Simulation summary

Compound; Space group; Method; Formation energy [eV per atom]
monoclinic GeNb9O9Cl20F; Cm; r2SCAN+D4; -2.05